Calculated properties

When the IrF₆/H₂O thermal ALD process for Ir on Ir(100) (doses: 10 Pa for 2 s then 100 Pa for 10 s, with 5 s purges) is calculated with a mean-field microkinetic model on RPBE//rev-vdW-DF2 (worse than guessing on published processes) (remark: this model missed its lab check; no growth of Ir; that may be false, as this functional puts deposition too far uphill), the net GPC (Ir, 100 °C) is 0.00 atoms/nm².